{"compound": "TiTaO4", "space_group": "P2/c", "system": "(001) surface, 5.0 Å film", "method": "v2-sregTM", "workfunction [eV]": 4.12}
{"compound": "half-Heusler CoNbGe", "method": "r²SCAN+rVV10", "theoretical maximum bandgap in the neighbourhood of the Fermi energy [eV]": 1.339, "theoretical energy separation between the highest filled and lowest empty states [eV]": 1.339}
{"compound": "CdTlNaTe2", "space_group": "C2/m, monoclinic", "method": "DFT (r2SCAN)", "a [angstrom]": 18.20, "lattice constant b [angstrom]": 4.808, "c [angstrom]": 8.878}
{"compound": "CuBa2Si2O7", "space_group": "P-421m, tetragonal", "system": "antimony at the silicon position, site fraction 1/8", "method": "r²SCAN+D3(BJ)", "theoretical maximum bandgap in the neighbourhood of the Fermi energy [eV]": 1.541, "theoretical energy separation between the highest filled and lowest empty states [eV]": 0.000}
{"compound": "ordered Ba1.5Sr1.5Mg", "space_group": "Immm, orthorhombic", "system": "(1 0 0) slab, thickness t = 8.9 Å", "method": "SG4", "remark": "doubtful: it includes the strain energy of another functional's geometry", "γ_surf [J/m^2]": 0.41}
{"compound": "MgZn3SeTe3", "space_group": "Pmm2", "method": "hybrid DFT (HSE06)", "remark": "doubtful: it includes the strain energy of another functional's geometry", "formation enthalpy [eV per atom]": -0.78}
{"compound": "SnCo2Zr2", "space_group": "P4/mbm, tetragonal", "system": "(1 0 0) slab, thickness t = 10.6 Å", "method": "MGGAC", "workfunction [eV]": 3.52}
{"compound": "InNb3", "space_group": "P4/mmm, tetragonal", "system": "(1 1 0) slab, thickness t = 12.0 Å", "method": "r²SCAN+SOC", "D(E) averaged from about 0.2 eV below to about 0.2 eV above EF [states/eV per atom]": 0.821}
{"compound": "CoTeS2", "space_group": "R-3m, rhombohedral", "system": "phosphorus at the sulfur position, doped with 12.5% phosphorus", "method": "DFT (LDA)", "D(E) averaged from about 0.4 eV below to about 0.4 eV above EF [states/eV per atom]": 0.587}
{"compound": "YScSe2", "space_group": "P4/mmm", "system": "neutral Sc-on-Se antisite (next to 4 Sc and 2 Y), 32-atom cell", "method": "DFT (PBEsol)", "D(E) averaged from about 0.4 eV below to about 0.4 eV above EF [states/eV per atom]": 0.629}
{"compound": "RhSbO4", "space_group": "P21/c, monoclinic", "system": "(0 1 0) slab, thickness t = 4.6 Å", "method": "DFT (PBEsol)", "γ_surf [J/m^2]": 1.14}
{"compound": "AlY2LaC", "space_group": "P2/m, monoclinic", "method": "DFT (PBEsol)", "D(E) averaged from about 0.4 eV below to about 0.4 eV above EF [states/eV per atom]": 0.603}
{"compound": "MnIn2TeO8", "space_group": "Cmmm, orthorhombic", "system": "lead at the indium position, site fraction 1/4", "method": "optB86b-vdW+U", "net spin magnetic moment per cell [μ_B]": 6.926, "maximum site-projected spin moment [μ_B]": 3.500}
{"compound": "SnPt5Sb", "space_group": "P4/mmm, tetragonal", "system": "neutral antimony vacancy, 28-atom supercell, referenced to the pure elements", "method": "DFT (r2SCAN)", "formation enthalpy [eV]": 2.94}
{"compound": "InCuAgPd2", "space_group": "R3m, rhombohedral", "method": "DFT (r2SCAN)", "a [angstrom]": 2.926, "c [angstrom]": 32.66, "calculated density [g/cc]": 10.27, "⟨dNN⟩ [angstrom]": 2.729, "shortest interatomic distance [angstrom]": 2.682}
{"compound": "In2Ba3As4", "space_group": "C2/m, monoclinic", "method": "DFT (r2SCAN)", "formation enthalpy [eV per atom]": -1.05}
{"compound": "In2Mg2Ca3", "space_group": "Immm, orthorhombic", "method": "BLYP", "remark": "without LO-TO splitting", "highest-frequency Γ mode without LO–TO splitting [cm⁻¹]": 261}
{"compound": "Ga8As3Sb5", "space_group": "P1", "system": "Bi substituting for Sb (site 5 of 5), 1 in 10", "method": "DFT (r2SCAN)", "a [angstrom]": 4.228, "lattice constant b [angstrom]": 7.324, "c [angstrom]": 14.01, "average distance from the impurity site to the 4 nearest atoms [angstrom]": 2.678, "change in cell volume per atom [%]": 0.664}
{"compound": "Hf2TiS6", "space_group": "P-31m, trigonal", "method": "r²SCAN+rVV10", "theoretical band gap [eV]": 0.83}
{"compound": "Sn4GeS4Se6", "space_group": "Cm, monoclinic", "method": "PET-MAD-S 1.6+D3(BJ) (machine-learned potential)", "formation enthalpy [eV per atom]": -0.44}
{"compound": "Mg2Si", "space_group": "P4/nmm, tetragonal", "system": "(1 0 0) slab, thickness t = 10.3 Å", "method": "sX-LDA", "remark": "doubtful", "workfunction [eV]": 3.98}
{"compound": "MgBi2O6", "space_group": "P42/mnm", "system": "Sb substituting for Bi, 25% Sb", "method": "hybrid DFT (HSE06)", "a [angstrom]": 4.786, "c [angstrom]": 9.578, "average distance from the impurity site to the 6 nearest atoms [angstrom]": 1.990, "change in cell volume per atom [%]": -2.889}
{"compound": "Ni4PdPt4Fe3", "space_group": "Pm, monoclinic", "system": "neutral palladium antisite on the iron site (next to 6 Ni, 2 Pd and 4 Pt), 24-atom supercell", "method": "DFT (r2SCAN)", "D(E) averaged from about 0.4 eV below to about 0.4 eV above EF [states/eV per atom]": 0.681, "DOS spin polarization near EF [%]": -48.43, "net spin magnetic moment per cell [μ_B]": 26.31, "maximum site-projected spin moment [μ_B]": 3.334}
{"compound": "InPt3Rh", "system": "(001)-cut slab, approximately 8 Å in thickness, {110}-oriented with respect to the parent tetragonal axes", "method": "HISS+SOC", "remark": "doubtful: this k-mesh is coarse for a metal", "workfunction [eV]": 5.05}
{"compound": "SnAg2MgSe4", "space_group": "C2, monoclinic", "method": "DFT (PBEsol)", "lowest photon energy hν with α ≥ 10 μm⁻¹ [eV]": 1.397, "reflectivity at 589 nm [%]": 22.44, "n at 589 nm": 2.407, "k at 589 nm": 0.898, "n at 193 nm": 1.912, "k at 193 nm": 1.869}
{"compound": "MoHfTi2C4", "space_group": "C2/m, monoclinic", "method": "DFT (PBEsol)", "min. optical phonon freq. at Γ (imag. as negative) [cm⁻¹]": 161.1}
{"compound": "Mo3S3Br", "space_group": "R-3", "method": "r²SCAN+D3(BJ)", "D(E) averaged from about 0.4 eV below to about 0.4 eV above EF [states/eV per atom]": 0.520}
{"compound": "Nd2O2S", "space_group": "P-3m1, trigonal", "system": "(11-20) slab, thickness t = 3.9 Å", "method": "PBEsol+SOC", "net spin moment [μB/atom]": 1.18}
{"compound": "Ga2Cu6CdMg3", "space_group": "P3m1, trigonal", "method": "DFT (PBEsol)", "formation enthalpy [eV per atom]": -0.21}
{"compound": "RhV8", "space_group": "I4/mmm, tetragonal", "system": "neutral rhodium antisite on the vanadium site (next to 8 V), 27-atom supercell", "method": "DFT (PBEsol)", "D(E) averaged from about 0.4 eV below to about 0.4 eV above EF [states/eV per atom]": 0.970}
{"compound": "Mn2B", "space_group": "I4/mcm, tetragonal", "system": "oxygen at the boron position, doped with 25% oxygen", "method": "r²SCAN-L", "D(E) averaged from about 0.4 eV below to about 0.4 eV above EF [states/eV per atom]": 1.030}
{"compound": "V3NiO8", "space_group": "C2", "system": "neutral Ni-on-V antisite (site 1 of 2), 24-atom cell", "method": "DFT (r2SCAN)", "D(E) averaged from about 0.4 eV below to about 0.4 eV above EF [states/eV per atom]": 0.199, "DOS spin polarization near EF [%]": -99.47, "net spin magnetic moment per cell [μ_B]": 7.001, "maximum site-projected spin moment [μ_B]": 1.893}